Computed values

crystal, space group, case, functional, remark, result
the reaction CH2C(O)O* + O* → CHC(O)O* + OH* on Ir(211), -, -, optB88-vdW//rev-vdW-DF2, the same calculation in rev-vdW-DF2 missed its lab check, activation energy relative to the separately adsorbed reactants 1.81 eV
amorphous ternary oxide containing indium and zinc in a mole ratio of 1 to 3, -, "O atom (of a hydroxyl; neighbours Zn at 1.98 Å (which has 4 O), Zn at 2.09 Å (4 O), Zn at 2.13 Å (5 O); H at 1.026 Å; 1.03 Å from the defect) at interstitial H (charge +1; as a hydroxyl; nearest metals Zn at 2.3 Å, Zn at 2.3 Å, Zn at 2.5 Å, Zn at 2.5 Å and In at 2.6 Å)", r²SCAN, "not checked against measurements; a learned potential made the glass; without the cell's charged background, about 0.2 eV higher per unit of positive charge; with the core hole its sign may differ", "O 1s binding energy shift in the initial-state approximation, relative to the O mean in the pristine film 0.40 eV; initial-state contribution to the O 1s binding energy shift, referenced to the same atom with no defect present 0.77 eV"
amorphous InGaZnO4, -, "O atom (bonded to 1 In and 2 Zn at 1.87 to 2.06 Å), defect-free, quenched sample 8", r²SCAN, such values missed their lab check; a learned potential made the glass, ¹⁷O quadrupole coupling constant (C_Q) 5.09 MHz; η_Q 0.69
bare W(110), -, "reaction HfCp(NMe2)3 → C11H22HfN3* + H* (by C-H scission; HfCp(NMe2)3 = (cyclopentadienyl)tris(dimethylamido)hafnium), 1.13 nm² cell, gas at 10 Pa", transition-state theory on rev-vdW-DF2//r2SCAN+rVV10, this method missed its lab check on sticking probabilities; assumes that the H is carried off; crowded by its periodic images; the adsorbed molecule has a nearly broken bond, "log10(r_net / s⁻¹) per site at 150 °C, competing reactions neglected 1.2; log10(r_net / s⁻¹) per site at 250 °C, competing reactions neglected 3.0; log10(r_net / s⁻¹) per site at 350 °C, competing reactions neglected 3.8; log10(r_net / s⁻¹) per site at 450 °C, competing reactions neglected 4.0"
adsorbed Bi monomer on Si(100)-(2×1) with one H at each end of every surface dimer, -, unreacted with the surface, rev-vdW-DF2, the same calculation in r2SCAN+rVV10 missed its lab check; rests on an intact structure that is metastable against reacting with the surface, single-atom adsorption strength relative to the gas-phase atom (higher = more strongly bound) 0.30 eV
Mo/N-terminated β-Mo2N(001) with adsorbed MoOCl, -, -, optB88-vdW//rev-vdW-DF2, the same calculation in rev-vdW-DF2 missed its lab check on binding energies, "adsorption Gibbs free energy ΔG_ads(T, p) at T = 200 °C and p = 10 Pa, harmonic approximation -4.36 eV; adsorption Gibbs free energy ΔG_ads(T, p) at T = 300 °C and p = 10 Pa, harmonic approximation -4.06 eV; adsorption Gibbs free energy ΔG_ads(T, p) at T = 400 °C and p = 10 Pa, harmonic approximation -3.76 eV"
N_O in amorphous Ga-Zn oxide (Ga:Zn = 1:2), -, "charge -1, as a nitride ion, with N bonded to Ga at 1.88 Å, Zn at 1.96 Å, Zn at 2.00 Å, Zn at 2.01 Å", r²SCAN, a learned potential made the glass, "highest local vibrational mode frequency of the defect (harmonic, frozen host) 696 1/cm; Bader effective charge of that N -1.52 e"
"AlCl3/CoSi2(111), clean surface, Si-Co-Si trilayer termination", -, "coverage 0.91 per nm², intact", vdW-DF2, not checked against measurements, E_ads (vs. ½ Al2Cl6) -0.16 eV
orthorhombic Hf0.5Zr0.5O2 capacitor with TiN(111) electrodes, -, Hf atom (bonded to 5 O at 2.01 to 2.22 Å and 1 Ti at 3.46 Å; 2.8 Å into the orthorhombic Hf0.5Zr0.5O2 from the electrode's outer plane that the polarization points away from) in a stack, LAK ΔSCF on r2SCAN geometries, "atoms' shifts narrowly missed their lab check; one small model of the interface; the stack's own moments are left out; a final state screened by an electron from the metal, up to 1 eV under the poorly screened one; the oxide's binding energies are probably too high", "Hf 4f binding energy relative to gas-phase HfF4 (solid referenced to the Fermi level, gas to the vacuum level) -8.93 eV"
the gas-phase dissociative electron attachment e⁻ + SnCl2(OEt) → SnCl(OEt) + Cl⁻, -, -, r2SCAN-D4//ωB97X-D3(BJ), not checked against measurements, "E_th (thermochemical, 0 K) -1.56 eV"
amorphous In-Ga-Zn oxide (In:Ga:Zn = 3:1:1), -, "O atom (bonded to 3 In; 3.21 Å from the defect) at interstitial H (charge -1; as H on metal; nearest metals In at 1.7 Å, In at 2.1 Å, In at 3.1 Å, In at 3.5 Å and Ga at 4.0 Å)", r²SCAN, such values missed their lab check; a learned potential made the glass; usually not the lowest form at this charge; includes a lasting rearrangement of the glass, ¹⁷O quadrupole coupling constant (C_Q) 5.15 MHz; η_Q 0.48
the reaction PF* → F* + P* on Si-terminated Mo3Si(110), -, -, harmonic transition-state theory on RPBE//rev-vdW-DF2, -, "log₁₀ of the forward rate constant k_f (s⁻¹) at 200 °C 12.5; log₁₀ of the forward rate constant k_f (s⁻¹) at 300 °C 12.5; log₁₀ of the forward rate constant k_f (s⁻¹) at 400 °C 12.6; common logarithm of the rate constant of the back reaction in s⁻¹ per site, at 300 °C and unit coverages -0.4"
β-silicon nitride, -, interstitial Ag (Ag_i), HSE, -, "closest silver–nitrogen distance, charge state 0 2.53 Å; closest silver–silicon distance, charge state -1 2.61 Å; closest silver–nitrogen distance, charge state -3 2.55 Å"
cubic copper (Cu), Fm-3m, "interstitial C paired with Mn substituting for Cu, 108-site supercell, 4.05 Å apart, sharing 1 host neighbour, C beside 6 Cu", r²SCAN, not checked against measurements, binding energy (positive for attraction) -0.001 eV
diamond (carbon), -, "substitutional Pd (Pd_C), charge +2, no free-carrier scattering, 1e20 defects/cm³", PBEsol (partly with r2SCAN force constants) + T-matrix and Boltzmann transport, "the same calculation in r2SCAN missed its lab check on dopants that give free carriers; from a small supercell, whose images affect the defect strongly", mode-averaged phonon scattering rate at 4 THz due solely to defect-induced mass disorder 4.8 ns⁻¹; mode-averaged phonon scattering rate at 6 THz due solely to defect-induced mass disorder 74 ns⁻¹; mode-averaged phonon scattering rate at 8 THz due solely to defect-induced mass disorder 850 ns⁻¹; mode-averaged phonon scattering rate at 12 THz due solely to defect-induced mass disorder 110 ns⁻¹; mode-averaged phonon scattering rate at 16 THz due solely to defect-induced mass disorder 61 ns⁻¹; mode-averaged phonon scattering rate at 24 THz due solely to defect-induced mass disorder 80 ns⁻¹
amorphous ternary oxide containing indium and gallium in a mole ratio of 2 to 1, -, "In atom (bonded to 5 O; 3.63 Å from the defect) at interstitial H (charge +1; as a hydroxyl; nearest metals Ga at 2.4 Å, In at 2.7 Å, Ga at 2.8 Å, Ga at 3.0 Å and In at 3.2 Å)", r²SCAN, "such values missed their lab check, which had only other elements; a learned potential made the glass", ¹¹⁵In quadrupolar coupling constant C_Q 256 MHz; η_Q 0.52
gaseous NiCl2, -, -, ωB97X-D3(BJ), -, net dipole moment 0.01 D
a-InGaZnO (In:Ga:Zn = 2:2:1), -, "O atom (neighbours In at 2.07 Å (which has 5 O), In at 2.09 Å (6 O), In at 2.12 Å (6 O)), defect-free, quenched sample 2, 1 eV broadening, energy scale calibrated to ZnO's measured peak", r2SCAN with a full core hole, not checked against measurements; a learned potential made the glass, "O K-edge XANES peak height (absolute cross section, peak 1 of 4) 0.93 Mb; O K-edge XANES peak height (absolute cross section, 2nd of 4 peaks) 0.75 Mb; peak absorption cross section σ_peak at the oxygen K edge (3rd peak out of 4) 0.69 Mb; O K-edge NEXAFS peak height (absolute cross section, 4th of 4 peaks) 0.35 Mb"
Al(CH3CH(CH2)CH3)Cp* → Al(CH3CH(CH2)CH3)* + Cp* on Al/Sc-terminated Al3Sc(111) (* = adsorbed), -, -, optB88-vdW//rev-vdW-DF2, the same calculation in rev-vdW-DF2 missed its lab check, "E_TS − E_IS, with the adsorbed reactant as initial state 0.18 eV"
wurtzite-structure AlN with 8.33% of its cation sites occupied by Gd, -, "(0001) film at +2% biaxial strain, one quasi-random Al44Gd4N48 cell, lowest unconstrained path found for polarization reversal in 48 formula units", HSE06 on r2SCAN+rVV10 geometries, not checked against measurements, ferroelectric switching energy barrier 64.2 meV per formula unit
free-standing (101) slab of polar orthorhombic (Pca21) HfO2 with 8 cation layers, -, "polar axis c, at +1.5% biaxial strain, bare", r2SCAN+rVV10, not checked against measurements; it may have no barrier to the lower form; only metastable; the k-mesh can miss a band edge, "electron affinity E_vac − E_C (bulk E_C, surface with positive bound polarization charge) 0.83 eV; electron affinity E_vac − E_C (bulk E_C, surface with negative bound polarization charge) 2.95 eV"
gaseous SiH2FBr, -, name: bromofluorosilane, PBE0-D3(BJ)//ωB97X-D3(BJ), not checked against measurements, adiabatic EA 0.23 eV; E(neutral) − E(anion) at the anion's equilibrium geometry 2.45 eV
N–Si bond scission of SiN* to N* + Si* over the Al/Ir termination of IrAl(110), -, -, optB88-vdW//rev-vdW-DF2, the same calculation in rev-vdW-DF2 missed its lab check, "E_TS − E_IS, with the adsorbed reactant as initial state 0.71 eV"
the gas-phase reaction AsH2(SMe) → AsH + MeSH, -, -, PBE0-D3(BJ), not checked against measurements; the saddle lies below the separated products; the products need a change of spin, Δ‡H at 298 K (one step) 175.1 kJ mol⁻¹; one-step entropy change on activation at 298 K and 1 bar 10 J/(mol K)
vacancy of Sb beside a vacancy of Sb in free-standing monolayer antimonene (buckled honeycomb), -, -, rev-vdW-DF2, depends on the cell's size; not checked against measurements, "E_f(q = 0), referenced to bulk Sb 1.47 eV; formation energy when neutral (with Sb from the monolayer itself) 1.87 eV"
gas-phase dissociation AlMe(O2CH) → Al(O2CH) + CH3, -, -, r2SCAN-D4//ωB97X-D3(BJ), not checked against measurements, dissociation energy at 0 K 2.01 eV
gaseous Cu(dmap)⁺, -, cation of: (1-dimethylamino-2-propoxo)copper, ωB97M-V//ωB97X-D3(BJ), -, spin multiplicity of the ground state 2
tetragonal P42/nmc ZrO2 with Sr substituting 3.12% of the cation sites and charge-compensating vacancies on 1.56% of the O sites, -, "stress-free, one quasi-random Zr31SrO63 cell", r2SCAN+rVV10, not checked against measurements, Hill-averaged bulk modulus 187 GPa; shear modulus (Voigt–Reuss–Hill average) 68 GPa
gaseous MoH(cyclo[CH2CHCHCHCHCHCH])(N(SiH3)2)(CO)2, -, -, ωB97X-D3(BJ), -, net dipole moment 5.58 D
an adlayer of NO on Si-terminated TaSi2(10-12), -, 1.53 nm² cell, optB88-vdW//rev-vdW-DF2, not checked against measurements; the surface itself rearranges; at best metastable in rev-vdW-DF2, integral adsorption energy per adsorbate at 5.2 nm⁻² (negative if bound) -2.60 eV; integral adsorption energy per adsorbate at 6.5 nm⁻² (negative if bound) -2.53 eV; integral adsorption energy per adsorbate at 9.2 nm⁻² (negative if bound) -2.26 eV
"O-precovered Ru(0001) (0.25 ML, hcp sites, 2×2)", -, "Cl atom (in Cl2Ge; bonded to Ge, and to Ru of the surface) of reacted GeCl4 (split into Cl2Ge (on O and Ru) and 2 × Cl (on Ru)), coverage 0.99 per nm²", PBEsol ΔSCF on r2SCAN+rVV10 geometries, not checked against measurements; other products may be lower, "Cl 2p3/2 BE shift (after adding the work function of the surface without adsorbates, reference: Cl attached to Ge in GeCl4 vapor) -2.95 eV"
perovskite SrTiO3:Ba (4 Ba_Sr per 8 f.u.), -, "one quasi-random cell, (001) film clamped to the lattice of SrMoO3, space group Cc", GGA-PBEsol, not checked against measurements; for one orientation of the dopants, "lowest non-acoustic phonon frequency at the gamma point (40-atom cell, LO-TO splitting omitted) 86 1/cm; highest optical phonon frequency at q = 0 (40-atom cell, no non-analytical correction) 797 1/cm"